DFT results

* (10-10)-oriented Bi2SbTe surface in R-3m, 5.3 Å film: DFT (PBEsol) (remark: doubtful) electronic DOS in a window of about ±0.2 eV centered on the Fermi energy 0.277 states/eV per atom
* (110)-oriented Ba2IrO6 surface in Fm-3m, 8.6 Å film: DFT (PBEsol) electronic DOS in a window of about ±0.2 eV centered on the Fermi energy 0.714 states/eV per atom
* La6CN2 in P-1, (110) surface, 6.2 Å film: DFT (r2SCAN) electronic DOS in a window of about ±0.2 eV centered on the Fermi energy 0.972 states/eV per atom
* RhPd4Ni4, (100) film, about 8 Å thick (on the ordered crystal's own axes): DFT (PBEsol) (remark: doubtful: the average over energy may be far from the value at the Fermi level itself, and can even change the other way) electronic DOS in a window of about ±0.2 eV centered on the Fermi energy 1.419 states/eV per atom
* SrPdZnSn2, (100) film, about 9 Å thick (on the ordered crystal's own axes), with Au for the outermost Pd: MS-B86bl electronic DOS in a window of about ±0.2 eV centered on the Fermi energy 0.455 states/eV per atom
* RuCo3Cu in R3m: DFT (PBEsol) electronic DOS in a window of about ±0.2 eV centered on the Fermi energy 1.121 states/eV per atom, spin polarization ratio near the Fermi energy -32.36 %, Voigt–Reuss–Hill shear modulus 106.7 GPa, Young's modulus (Voigt–Reuss–Hill average) 276.9 GPa, C11 414.1 GPa, C12 166.6 GPa
* (100)-oriented Sc5Co2In4 surface in Pbam, 7.5 Å film: DFT (r2SCAN) electronic DOS in a window of about ±0.2 eV centered on the Fermi energy 0.679 states/eV per atom
* (110)-oriented YZrZn2 surface in Fm-3m, 4.8 Å film: DFT (PBEsol) (remark: doubtful: the average over energy may be far from the value at the Fermi level itself, and can even change the other way) electronic DOS in a window of about ±0.2 eV centered on the Fermi energy 1.254 states/eV per atom